Computed values

Task: estimate the rev-vdW-DF2 result for atomic Cl adsorbed on Si-terminated C54-TiSi2(111).
Answer: ΔZPE_ads 0.03 eV, net atoms-in-molecules (AIM) charge of the adsorbate -0.70 e, change in work function due to adsorption of one adsorbate per 1.36 nm² 0.09 eV and highest harmonic vibrational frequency of the adsorbate 238 cm⁻¹

Q: What does HSE06-D3(BJ)//r2SCAN+rVV10 give for the reaction Al (second layer) + Si (top layer) → Al (top layer) + Si (second layer) (direct exchange between the top two layers; the two bonded atoms swap places directly, with no adatom or vacancy to help) on clean Si(001)-(2×1) under +1.5% biaxial strain (2.44 nm² cell) (remark: not checked against measurements; a bare dimer is flat rather than buckled in some state; its electronic state is in doubt; on this stretched face a flat dimer may be lower)?
A: The reaction energy (ΔE_rxn) is -0.41 eV and the reaction energy for forming the product at the most favorable site found is -0.58 eV.

Q: What does r2SCAN+rVV10 give for RuO4 adsorbed on a full inhibitor layer of hexanethiol (bound by HexSH → C6H13S* + ½ H2; 5.7 per nm²) on bare Ru(0001) slab (1.57 nm² cell) (remark: the adsorbed precursor is ionized, so this holds only at about one per cell)?
A: The closest approach of the molecule's O to any inhibitor H atom is 2.40 Å, the height of the precursor Ru atom above the topmost heavy atom of the undisturbed layer is 1.8 Å and the total Bader charge of the adsorbed molecule is -0.49 e.

Q: What does binary-encounter-Bethe (BEB) theory on Hartree-Fock orbitals with an ωB97M-V threshold give for gaseous InMe2(AsH3) (name: (arsine)dimethylindium) (remark: not checked against measurements)?
A: The σ_max (total electron-impact ionization) is 15.9 Å² and the peak position of the electron-impact ionization cross section is 66 eV.